Computed values

We ran r2SCAN+rVV10 on H2S adsorbate on the clean (110) face of rutile-structured SnO2 (coverage 0.78 per nm², reacted: split into SH (on Sn) and H (on O), 1 S-H bond opened) and found that its shortest bond from adsorbate S to surface Sn is 2.46 Å, its shortest bond from adsorbate H to surface O is 0.98 Å and its shortest hydrogen bond (O-H···S, from the surface's H to the acceptor) is 2.34 Å.